Be1 Br2 H2 [C2/c] by r2SCAN+rVV10 shifted to the HSE06 gap => refractive index at long wavelengths 1.74, electronic permittivity 3.04, refractive index at 589 nm 1.77, birefringence at long wavelengths 0.032, birefringence at 589 nm 0.034, Abbe number 42
Br6 Hg1 Ti2 [C2/m] by r2SCAN+U+rVV10 shifted to the HSE06 gap => refractive index at long wavelengths 2.01, electronic permittivity 4.04, refractive index at 589 nm 2.26, birefringence at long wavelengths 0.143, birefringence at 589 nm 0.357, onset of direct absorption at 1 per μm 2.20 eV
S3 Si1 Sr1 [C2/m] by r2SCAN shifted to the HSE06 gap => refractive index at long wavelengths 2.18, electronic permittivity 4.75, refractive index at 589 nm 2.26, birefringence at long wavelengths 0.127, birefringence at 589 nm 0.148, Abbe number 22
C₁₂H₁₄N₂NiO₈ [P1̄] by r2SCAN+rVV10 shifted to the HSE06 gap => refractive index at long wavelengths 1.76, electronic permittivity 3.10, refractive index at 589 nm 1.81, birefringence at long wavelengths 0.443, birefringence at 589 nm 0.512, Abbe number 21
C₃H₁₀N₁₀O₂ [P1̄] by r2SCAN+rVV10 shifted to the HSE06 gap => refractive index at long wavelengths 1.74, electronic permittivity 3.03, refractive index at 589 nm 1.78, birefringence at long wavelengths 0.437, birefringence at 589 nm 0.495, Abbe number 24
Bi1 Hf2 In1 Ni2 [I4̄2d] by r2SCAN shifted to the HSE06 gap + spin-orbit coupling => refractive index at long wavelengths 4.66, electronic permittivity 21.7, refractive index at 589 nm 4.57, birefringence at long wavelengths 0.022, birefringence at 589 nm 0.186, onset of direct absorption at 1 per μm 0.78 eV
Ag2 S1 Sn1 Te2 [Cmc2₁] by r2SCAN+rVV10 shifted to the HSE06 gap => refractive index at long wavelengths 3.25, electronic permittivity 10.6, refractive index at 589 nm 3.13, birefringence at long wavelengths 0.111, birefringence at 589 nm 0.341, onset of direct absorption at 1 per μm 0.74 eV
TlScSe2 [R-3m] by r2SCAN+rVV10 shifted to the HSE06 gap => refractive index at long wavelengths 2.89, electronic permittivity 8.35, refractive index at 589 nm 3.23, birefringence at long wavelengths 0.144, birefringence at 589 nm 0.198, onset of direct absorption at 1 per μm 2.49 eV